Simulation summary

rVV10 run on ZnPS3 (space group P-1, No. 2), freestanding sheet, 2 ML finished: ionization energy = 6.4 eV
DFT (r2SCAN) run on Ag2Cu4BiAsSe8 (space group Amm2, No. 38) finished: volume per atom = 24 Å³/atom
vdW-DF3-opt2 run on LaCuO3 (space group P21/c), (100) surface, 12.8 Å film finished: ionization energy = 4.7 eV
BEEF-vdW run on Y3CuAl3 (space group P-1, No. 2), V_Cu^0 center, 28-site supercell, all Δμ = 0 relative to the elemental phases (remark: doubtful: it includes the strain energy of another functional's geometry) finished: energy of formation = 1.8 eV
r2SCAN+SOC run on YCuSi (space group P63/mmc, No. 194), Zn_Si center, on 1 of 8 sublattice sites finished: average DOS within approximately ±0.4 eV of the Fermi level = 0.461 states/eV per atom
DFT (PBEsol) run on FeNiB (space group Pmma, No. 51), V_B^0 center (next to 3 Fe and 6 Ni), 36-site supercell, all Δμ = 0 relative to the elemental phases finished: energy of formation = 1.5 eV
mBEEF run on Ba2In2O5 (barium indate) (space group C2/m, No. 12), Pb_In center, on 1 of 8 sublattice sites (remark: doubtful: it includes the strain energy of another functional's geometry) finished: energy of substitution = 2.1 eV
DFT (PBEsol) run on Na2CdSnS4 (100) (space group I-4, No. 82), 16.1 Å thick finished: ionization energy = 6.0 eV
HISS run on SnZrS3 (010) (space group Pnma, No. 62), 7.4 Å thick finished: ionization energy = 6.7 eV
TPSS run on IrN2 (space group P21/c), (010) surface, 7.3 Å film finished: work function Φ = 4.9 eV
hybrid DFT (HSE06) run on InGa2Al2Sb5 (010) (space group Cm, No. 8), 6.6 Å thick finished: electron affinity = 4.5 eV
DFT (PBEsol) run on Pt5Ge (space group C2/m, No. 12) finished: average DOS within approximately ±0.4 eV of the Fermi level = 0.798 states/eV per atom
LAK run on SiGe (space group C2, No. 5), As_Ge center (site 2 of 3), on 1 of 15 sublattice sites (remark: doubtful: it includes the strain energy of another functional's geometry) finished: energy of substitution = 0.8 eV
MACE-MPA-0 (machine-learned potential) run on Ti6ZnAs2 (space group P-62m, No. 189) finished: volume per atom = 16 Å³/atom
hybrid DFT (HSE06) run on BaPdIn (001) (space group C2/m, No. 12), 17.1 Å thick finished: work function Φ = 2.3 eV
AM05 run on Ti2TaZn (110) (space group P4/mmm, No. 123), 9.1 Å thick (remark: doubtful: the cells may differ in a second way, such as a distortion that only some of them made, so their differences needn't come from the stated change) finished: average DOS within approximately ±0.2 eV of the Fermi level = 1.405 states/eV per atom
hybrid DFT (HSE06) run on RhSbS (001) (space group P213, No. 198), 12.0 Å thick finished: theoretical smallest valence-to-conduction band gap at the same k-point = 0.894 eV
hybrid DFT (HSE06) run on CdAlSbTe (space group R3m, No. 160), P_Te center, on 1 of 7 sublattice sites finished: theoretical maximum gap around the Fermi energy = 1.698 eV, theoretical HOMO-LUMO energy gap ΔEHL = 0.000 eV
BEEF-vdW run on LiCdBO3 (lithium cadmium borate) (space group P-1, No. 2), (001) surface plane, 5.5 Å thick finished: electron affinity = 3.3 eV
r2SCAN+D4+SOC run on AlAsSiS (space group P3m1, No. 156), freestanding sheet, number of layers: 1 (remark: doubtful) finished: electron affinity = 3.9 eV
HSE12s run on FeAuZn (101) (space group P4/nmm, No. 129), 11.3 Å thick finished: work function Φ = 4.1 eV
r2SCAN+rVV10 run on PtS2Cl2 (space group C2/m), sheet, 4 layers finished: ionization energy = 7.0 eV
r2SCAN+D3(BJ)+SOC run on Ga5AlN3Sb3 (space group Cm, No. 8) (remark: doubtful: it includes the strain energy of another functional's geometry) finished: formation energy from the elements = -0.2 eV per atom
SevenNet-l3i5 (machine-learned potential) run on BaCaAg2Zn2 (space group P-3m1, No. 164) finished: isotropic shear modulus μ (Hill approximation) = 12.93 GPa, Young's modulus (Voigt–Reuss–Hill average) = 35.08 GPa, C11 = 78.33 GPa, C12 = 39.71 GPa, C13 = 25.43 GPa, C33 = 47.90 GPa
SevenNet-l3i5 (machine-learned potential) run on chalcopyrite CdSiSb2 finished: volume per atom = 31 Å³/atom
AM05 run on Cd2Zn3Te5 (space group R3m, No. 160), Cd_Te^0 center (site 3 of 5), 40-site supercell, all Δμ = 0 relative to the elemental phases (remark: doubtful: it includes the strain energy of another functional's geometry) finished: energy of formation = 3.4 eV
DFT-LDA run on SbTe (space group P-3m1, No. 164), Mo_Sb center (site 1 of 3), on 1 of 18 sublattice sites (remark: doubtful: it includes the strain energy of another functional's geometry) finished: energy of substitution = 1.6 eV
r2SCAN+SOC run on SrIrSi (100) (space group P4/nmm, No. 129), 12.2 Å thick finished: average DOS within approximately ±0.2 eV of the Fermi level = 0.630 states/eV per atom
DFT (PBEsol) run on VMo4Si3 (space group I4/mcm, No. 140) finished: formation energy from the elements = -0.5 eV per atom
DFT (r2SCAN) run on V4MoAl (space group P4/mmm), neutral C interstitial, 24-atom cell (remark: doubtful: the average over energy may be far from the value at the Fermi level itself, and can even change the other way) finished: average DOS within approximately ±0.4 eV of the Fermi level = 0.852 states/eV per atom
MACE-MPA-0 (machine-learned potential) run on Cd3SSe2 (space group Cc, No. 9) finished: volume per atom = 29 Å³/atom
DFT (PBEsol) run on SrRu2GeAs (space group I4mm, No. 107) finished: compression modulus = 98 GPa